{"formula": "bare hexagonal La2O3(0001)", "case": "Cl atom (bonded to Si, and to La of the surface) of intact adsorbed SiMe3Cl, coverage 0.83 per nm²", "xc": "PBEsol ΔSCF on r2SCAN+rVV10 geometries", "remark": "not checked against measurements; at best metastable, as a reacted form is lower; a little less sure, as it converged slowly", "shift in chlorine 2p3/2 binding energy from that of chlorine bonded to silicon in trimethylchlorosilane (TMCS) vapor [eV]": -0.61}
{"formula": "HZO", "sg": "Pc", "case": "aluminum–nitrogen defect pair (AlHf–NO), polar orthorhombic phase, Hf and Zr in alternate (001) planes, charge +1, spin 1/2, on the O site with 2 Hf and 1 Zr at a mean 2.11 Å, about C1 symmetry, nucleus: Zr with 6 O at 2.03 to 2.22 Å and 1 N at 2.36 Å, 2.36 Å from the atom with the most spin", "xc": "r2SCAN on HSE06 geometries", "remark": "the isotropic part lacks core polarization; in a test radical the isotropic part was over 25% off the all-electron value", "b(⁹¹Zr) (axial hf coupling, A∥ = a + 2b) [MHz]": 0.52}
{"formula": "the reaction H2* + Cl* → HCl* + H* on Al-terminated RuAl(100) precovered with 5.6 Cl per nm²", "case": "1.07 nm² cell", "xc": "harmonic transition-state theory on optB88-vdW//rev-vdW-DF2", "remark": "the same calculation in rev-vdW-DF2 missed its lab check on clean surfaces' barriers; an adsorbed state may be short-lived; the search may have missed a lower arrangement of the layer", "common logarithm of the rate constant of the back reaction in s⁻¹ per site, at 300 °C and unit coverages": 9.0}
{"formula": "silicon (100) (clean p(2×2) buckled-dimer starting surface, added fluorine coverage 13.5 nm⁻²)", "case": "one impact of a neutral 25 eV Ar atom, incident along the normal, aimed at a point 0.1 Å from the highest atom, which is F, on a line that passes 0.10 Å from F 1.0 Å above the top and 1.01 Å from Si 0.2 Å below the top, slab at 0 K, at the moment of the greatest force on the projectile", "xc": "r2SCAN", "remark": "not checked against measurements; one trajectory, not a mean", "potential energy V (zero for the slab at rest with the projectile far away) [eV]": 9.55}
{"formula": "oxygen-deficient ferroelectric o-phase HfO2 (Pca2_1), uncompensated, O-site vacancy fraction 3.12%", "case": "film normal (111), 0% biaxial strain, Hf32O62 supercell, collective polarization reversal through the tetragonal phase", "xc": "r2SCAN+rVV10", "volume per cation site at the transition state [Å³]": 33.03, "computed band gap (at the transition state) [eV]": 1.64}
{"formula": "Ru(0001) fully covered with fcc-site H", "case": "N atom (bonded to 2 H and C, and to Ru of the surface; donating an H bond to O) of intact adsorbed (3-aminopropyl)triethoxysilane, adsorbate coverage of 0.63 per nm²", "xc": "r2SCAN on r2SCAN+rVV10 geometries", "remark": "at best metastable, as a reacted form is lower", "Bader charge on N in the ground state [e]": -1.18, "final-state Bader charge of N, including the core-hole charge [e]": -1.25, "core-hole-induced increase in the adsorbate's Bader electron count (overestimates CT)": 0.37}
{"formula": "monoclinic HfO2", "sg": "P21/c", "case": "Ca on Hf's site next to Ta on Hf's site, charge 0, spin 1/2, about C1 symmetry, nucleus: Ta with 7 O at 1.87 to 2.24 Å, part of the defect, 3.85 Å from the atom with the most spin", "xc": "HSE06", "remark": "transition-metal guests' couplings missed their lab check; this charge is never the stable one; the PAW potential made test molecules' isotropic parts too large; the isotropic part lacks core polarization; in a test radical the isotropic part was over 25% off the all-electron value", "A_iso(¹⁸¹Ta) [MHz]": -0.42}
{"formula": "isolated Os⁰–Ir⁰ atom pair", "case": "lowest potential curve found, separated-atom asymptote set to zero", "xc": "scalar-relativistic ωB97M-V", "remark": "not checked against measurements; lacks spin-orbit coupling, which matters here", "pair potential V(r) at r = 1.1 Å [eV]": 181.2, "pair potential V(r) at r = 1.2 Å [eV]": 108.9, "pair potential V(r) at r = 1.3 Å [eV]": 64.36, "pair potential V(r) at r = 1.4 Å [eV]": 37.02, "pair potential V(r) at r = 1.5 Å [eV]": 20.34, "pair potential V(r) at r = 1.6 Å [eV]": 10.27}
{"formula": "glassy HfAl2O5", "case": "reaction Al-O + H2 → Al-H + H-O of one molecule with one Al-O bond, one scissile bond of 1.66 Å selected for a low-lying transition state, with 4 O around the target Al and 2 Al around the leaving O, whose other bond is at 139° to it", "xc": "transition-state theory on r2SCAN+rVV10", "remark": "not checked against measurements; a learned potential made the glass; other bonds change too; may be several orders of magnitude too high; the search is unsure in glasses with a metal; the attacked bond doesn't fully break; no tunnelling or back reaction", "log₁₀ of the elementary-step rate constant in s⁻¹ once the molecule has reached the bond, at 25 °C": -1.5, "reaction rate per bond at 25 °C in equilibrium with a gas reservoir at 1 bar (log10 of the value in s⁻¹)": -18.4}
{"formula": "zinc telluride", "sg": "F-43m", "case": "substitutional scandium impurity at the zinc site (ScZn)", "xc": "HSE06", "remark": "spin-orbit coupling matters here, and is left out; less sure for a partly filled d or f shell; this method missed its lab check", "E(+/0) - E_VBM [eV]": 1.72, "E_CBM - E(+/0) [eV]": 0.61}
{"formula": "aqueous Si(SiH3)3–Cl + H3O⁺ acid hydrolysis reaction (Si–Cl cleavage, cluster model of Si following a halogen etch)", "case": "explicit solvation by 2 further H2O, 1 mol dm⁻³ etchant, by an associative mechanism", "xc": "r2SCAN-D4/SMD//B3LYP-D4", "remark": "this method missed its lab check; the change with temperature is unreliable; rough, as its top isn't a saddle; probably too high, as the hydronium must stay beside the bond", "common logarithm of the transition-state theory (TST) rate per bond per second in 1 molar etchant at 80 °C": -0.7, "common logarithm of the transition-state theory (TST) rate per bond per second in 1 molar etchant at 160 °C": 0.2}
{"formula": "substitutional aluminum on the silicon site in the vicinity of the polar-face 4H-SiC/SiO2 interface", "case": "SiO2 on carbon-face (000-1) 4H-SiC, site in the SiC 1.4 Å away from interface 2, with 4 nearest-neighbour C", "xc": "r2SCAN", "remark": "one site in one model; includes a wider rearrangement of the stack; the same calculation in HSE06 missed its lab check", "effective Hubbard correlation energy U of the defect at charge 0 [eV]": 1.91}
{"formula": "C", "sg": "Fd-3m", "case": "Co on C's site, charge -1, spin 1, about C3v symmetry, nucleus: C with 3 C at 1.51 to 1.52 Å and 1 Co at 1.76 Å, 1.76 Å from the atom with the most spin", "xc": "HSE06", "A_iso(¹³C) [MHz]": -22.2, "axial component b of the carbon-13 hyperfine tensor (A∥ = a + 2b) [MHz]": -2.40, "net unpaired spin inside the atomic Voronoi polyhedron [electrons]": -0.055, "site-projected net spin of s character (PAW sphere) [electrons]": -0.008, "p contribution to the site's PAW-sphere spin magnetisation [electrons]": -0.049}
{"formula": "*SiHF2 → *SiF2 + *H over Pt(111)", "xc": "harmonic transition-state theory on optB88-vdW//rev-vdW-DF2", "remark": "the same calculation in rev-vdW-DF2 missed its lab check on barriers; the saddle is mainly another motion than the bond's breaking", "200 °C forward rate constant, log10(k/s⁻¹)": 11.5, "300 °C forward rate constant, log10(k/s⁻¹)": 11.6, "400 °C forward rate constant, log10(k/s⁻¹)": 11.7, "common logarithm of the rate constant of the back reaction in s⁻¹ per site, at 300 °C and unit coverages": 3.6}
{"formula": "GaSb (F-43m) with Be on 3.12% of the Ga sites (5.5×10²⁰ cm⁻³)", "case": "periodic array of neutral dopants, at the undoped r2SCAN+rVV10 lattice, no spin-orbit coupling", "xc": "r2SCAN", "remark": "not checked against measurements", "doping-induced valence band edge shift (aligned at the host cores) [eV]": 0.041, "Bloch spectral weight of the VB edge [%]": 99, "beryllium character of the valence band edge [%]": 0.5, "CBM energy of the doped crystal relative to the pristine CBM, after alignment at the host cores [eV]": 0.081, "spectral weight retained by the conduction band edge [%]": 98, "Be contribution to the conduction band minimum [%]": 0.4}
{"formula": "thermal ALD of Ir on Ir(111) from Ir(CH2CHCH2)3, then H2O", "case": "doses: 10 Pa for 2 s then 100 Pa for 10 s, with 5 s purges", "xc": "a mean-field microkinetic model on r2SCAN+rVV10//rev-vdW-DF2 (worse than guessing on published processes)", "remark": "this model missed its lab check; the precursor already loosens a ligand as it lands; the model has no sink for the precursor's carbon, so any that stays limits growth; self-limited growth", "net Ir atom uptake per ALD cycle at 300 °C [atoms/nm²]": 1.7}